First-principles data

(010) W₅V₄ surface (space group C2/m, no. 12), d_slab = 8.6 Å
functional: HSE06 hybrid DFT
remark: doubtful: it includes the strain energy of another functional's geometry
surface energy per unit area: 3.36 J m-2

(100) Pd₅Co surface (space group Cmmm, no. 65), d_slab = 3.8 Å
functional: MEAM (force field)
surface energy per unit area: 1.81 J m-2

(110) Pd₃RhSc₄ surface (space group P4/mmm, no. 123), d_slab = 11.3 Å
functional: DFT (PBEsol)
surface energy per unit area: 1.39 J m-2

(100) Hg₂MgS₃ surface (space group Cmc2₁, no. 36), d_slab = 18.4 Å
functional: DFT (PBEsol)
surface energy per unit area: 0.23 J m-2

(110) FeTa surface (space group Pm-3m, no. 221), d_slab = 8.6 Å
functional: DFT (PBEsol)
surface energy per unit area: 2.58 J m-2

YbMgSn (space group P-62m), (10-10) surface, 13.0 Å film
functional: SevenNet-l3i5 (machine-learned potential)
surface energy per unit area: 0.72 J m-2

(0001) tellurium surface (space group P3₁21, no. 152), d_slab = 6.0 Å
functional: DFT (PBEsol)
surface energy per unit area: 0.23 J m-2

(110) half-Heusler PtErSb surface, d_slab = 4.6 Å
functional: DFT (PBEsol)
surface energy per unit area: 1.08 J m-2

(11-20) Ni₃La₂Ge surface (space group P-6m2, no. 187), d_slab = 8.2 Å
functional: DFT (PBEsol)
surface energy per unit area: 1.45 J m-2

(10-10) SnPt₂Y surface (space group P6₃/mmc, no. 194), d_slab = 7.8 Å
functional: r2SCAN+rVV10+SOC
remark: doubtful: it includes the strain energy of another functional's geometry
surface energy per unit area: 1.98 J m-2

(110) Au₂Zr surface (space group I4/mmm, no. 139), d_slab = 10.0 Å
functional: r2SCAN meta-GGA
surface energy per unit area: 1.16 J m-2

(100) Al₃V₅ surface (space group I-4m2, no. 119), d_slab = 3.7 Å
functional: r2SCAN meta-GGA
surface energy per unit area: 2.36 J m-2